Q: What does r²SCAN give for Hg2Sb2O7 (mercury pyroantimonate) (No. 227)?
A: The rms displacement along one axis at 0 K (Hg) is 0.033 Å, the rms displacement along one axis at 0 K (Sb) is 0.028 Å and the rms displacement along one axis at 0 K (O) is 0.056 Å.

Q: What does r²SCAN give for Ba2AgSbO6 (No. 87) (absolute temperature 300 K)?
A: The lattice thermal conductivity (a) is 2.5 W/(m K), the lattice thermal conductivity (b) is 2.5 W/(m K) and the lattice thermal conductivity (c) is 1.2 W/(m K).

Q: What does r²SCAN give for sodalite-type Cd4Al6O12Te?
A: The isochoric specific heat at 298 K is 0.440 J/(g K).

Q: What does r²SCAN give for orthorhombic dimolybdenum carbide (absolute temperature 600 K) (remark: metallic, and in good metals electrons carry most of the heat; by r2SCAN, their part is 22 W/(m K) at 300 K; the lattice part leaves out scattering by electrons, so may be too high)?
A: The lattice thermal conductivity is 11 W/(m K), the isotopically pure lattice thermal conductivity is 14 W/(m K), the lattice thermal conductivity in 100 nm grains is 7.9 W/(m K), the lattice thermal diffusivity is 3.6 mm²/s, the isochoric heat capacity is 3.11 MJ/(m³ K) and the heat capacity weighted anharmonic linewidth percent of frequency is 0.39.